WC predicts that a neutral Si vacancy (site 1 of 9) in Si3C (space group No. 156) (36-atom cell, C-rich) (remark: doubtful: it includes the strain energy of another functional's geometry) has an E_form of -0.51 eV.